* single Sc atom on unsupported 1H-phase WS₂ monolayer with one W atom removed, adsorbed state, 80-atom supercell of the sheet: HSE06+rVV10 on r²SCAN+rVV10 geometries E_HOMO vs. vacuum level on the side with the atom -6.03 eV, ε_LUMO relative to E_vac on the atom's side -5.38 eV
* one Y atom on free-standing monolayer 1H-WS2 with a vacancy of one W and three of its S neighbours (cut from the upper face), where it lands from above, in a periodic sheet of 77 atoms: HSE06+rVV10 on r²SCAN+rVV10 geometries E_HOMO vs. vacuum level on the side with the atom -5.60 eV, ε_LUMO relative to E_vac on the atom's side -4.93 eV
* Ir single atom on free-standing 1H-phase MoS₂ monolayer with one Re dopant occupying one Mo site, adsorbed state, 81-atom supercell of the sheet: r²SCAN+rVV10 E_HOMO vs. vacuum level on the side with the atom -5.65 eV, ε_LUMO relative to E_vac on the atom's side -4.31 eV
* one Zr atom on free-standing monolayer h-BN with a six-atom hole (one ring) whose 6 rim atoms each carry one H, where it lands, in a periodic sheet of 72 atoms: HSE06+rVV10 on r²SCAN+rVV10 geometries E_HOMO vs. vacuum level on the side with the atom -3.59 eV, ε_LUMO relative to E_vac on the atom's side -2.07 eV
* isolated Fe atom on free-standing monolayer 1H-MoS₂ containing a tilt grain boundary of misorientation angle 21.8° made of 5- and 7-membered rings with Mo-Mo homoelemental bonds, adsorbed state, 120-atom supercell of the sheet: r²SCAN+rVV10 (remark: the cell has a second, opposite boundary) E_HOMO vs. vacuum level on the side with the atom -5.44 eV, ε_LUMO relative to E_vac on the atom's side -5.25 eV
* single Sr atom on freestanding pristine monolayer HfSe₂ in the 1T phase, adsorbed state, 48-atom supercell of the sheet: r²SCAN+rVV10 (remark: the spin state depends on the k-mesh) E_HOMO vs. vacuum level on the side with the atom -3.72 eV, ε_LUMO relative to E_vac on the atom's side -3.63 eV
* single Sr atom on freestanding pristine monolayer ZrS₂ in the 1T phase, adsorbed state, 48-atom supercell of the sheet: r²SCAN+rVV10 (remark: the spin state depends on the k-mesh) E_HOMO vs. vacuum level on the side with the atom -3.93 eV, ε_LUMO relative to E_vac on the atom's side -3.83 eV
* one Mo atom on free-standing monolayer 1H-WSe2 with two neighbouring empty Se columns, where it lands, in a periodic sheet of 77 atoms: r²SCAN+rVV10 E_HOMO vs. vacuum level on the side with the atom -5.06 eV, ε_LUMO relative to E_vac on the atom's side -4.27 eV
* one W atom on free-standing monolayer 1H-WSe2 with a vacancy of one W and three of its Se neighbours (cut from the upper face), where it lands from above, in a periodic sheet of 77 atoms: HSE06+rVV10 on r²SCAN+rVV10 geometries E_HOMO vs. vacuum level on the side with the atom -5.37 eV, ε_LUMO relative to E_vac on the atom's side -4.42 eV
* one Ni adatom on free-standing monolayer 1H-MoS₂ with two S vacancies, one per face at the closest possible separation, under 6% biaxial tensile strain, adsorbed state, 79-atom supercell of the sheet: r²SCAN+rVV10 E_HOMO vs. vacuum level on the side with the atom -5.82 eV, ε_LUMO relative to E_vac on the atom's side -5.62 eV
* single Nb atom on unsupported 1H-phase MoSe₂ monolayer with one Mo atom removed, adsorbed state, 80-atom supercell of the sheet: r²SCAN+rVV10 E_HOMO vs. vacuum level on the side with the atom -5.57 eV, ε_LUMO relative to E_vac on the atom's side -5.43 eV
* single Ni atom on suspended single-layer GaS with one V_S in the top face, adsorbed from above, 63-atom sheet supercell: HSE06+rVV10 on r²SCAN+rVV10 geometries E_HOMO vs. vacuum level on the side with the atom -6.57 eV, ε_LUMO relative to E_vac on the atom's side -3.68 eV
* single Y atom on freestanding monolayer h-BN with one B vacancy, adsorbed state, 71-atom supercell of the sheet: HSE06+rVV10 on r²SCAN+rVV10 geometries E_HOMO vs. vacuum level on the side with the atom -5.42 eV, ε_LUMO relative to E_vac on the atom's side -1.81 eV
* one K atom on suspended single-layer h-BN with a double vacancy, adsorbed state, 70-atom supercell of the sheet: r²SCAN+rVV10 E_HOMO vs. vacuum level on the side with the atom -4.60 eV, ε_LUMO relative to E_vac on the atom's side -2.80 eV
* one Cu atom on free-standing monolayer h-BN with a single N vacancy, where it lands from above, in a periodic sheet of 71 atoms: HSE06+rVV10 on r²SCAN+rVV10 geometries E_HOMO vs. vacuum level on the side with the atom -4.67 eV, ε_LUMO relative to E_vac on the atom's side -2.09 eV
* one Ga atom on free-standing monolayer 1H-WS2 with a vacancy of one W and all its six S neighbours, where it lands, in a periodic sheet of 74 atoms: HSE06+rVV10 on r²SCAN+rVV10 geometries E_HOMO vs. vacuum level on the side with the atom -6.05 eV, ε_LUMO relative to E_vac on the atom's side -5.28 eV